GGA-PBE predicts that the (10-10) surface of Ti2NbAl3 [P-3m1] (11.7 Å film) has a mean density of states in a window of roughly ±0.2 eV centred on EF of 0.829 states/eV per atom.

GGA-PBE predicts that a (110) surface slab of Mo (about 9 Å thick, with tungsten in place of the outermost molybdenum) has an average nearest-neighbor distance of 2.685 Å, a separation of the outermost nuclei along the surface normal of 6.585 Å and a distance from a substituted site to the nearest host atom in the film of 2.685 Å.

r2SCAN meta-GGA predicts that the (10-10) surface of 2H-SiC [P63mc] (8.0 Å film, hydrogen-capped) has an E_vac − E_VBM of 5.17 eV.

RPBE+D3 predicts that a (100)-oriented surface of GaAl2PAs2 [Imm2, orthorhombic] (film thickness 8.0 Å) has an E_vac − E_CBM of 4.03 eV.

mBJ gives SnSi5Ge5C [Cm, monoclinic] a calculated energy gap of 0.68 eV.

PBE+D3(BJ) gives cubic perovskite CsCdF3 a calculated largest energy gap near the Fermi level of 3.245 eV and a calculated occupied-unoccupied gap of 3.245 eV.

r2SCAN meta-GGA predicts that a (10-10)-oriented surface of ZrVC2 [R-3m, rhombohedral] (film thickness 3.6 Å) has a work function Φ of 3.20 eV.

GGA-PBE predicts that antifluorite Ir2P has a mean density of states in a window of roughly ±0.4 eV centred on EF of 0.350 states/eV per atom.